Simulation summary

Task: estimate the r2SCAN+rVV10 result for the added Ni atom (originally bonded to 4 Cl) carrying 2 CH3 (the surface has 2 Cl fewer) on (10-14) surface of NiCl<sub>2</sub> with one extra NiCl<sub>2</sub> unit (1.44 nm² cell).
Answer: Bader charge of the Ni atom 0.60 e, total Bader charge of the ligands -0.34 e, outward displacement of the Ni atom 0.21 Å, length of the Ni atom's shortest bond to the surface 2.45 Å and number of the Ni atom's remaining bonds to the surface 2